First-principles data

1. BaHg2AlGe in C2: BLYP DOS near E$_F$ (about ±0.4 eV) 0.307 states/eV per atom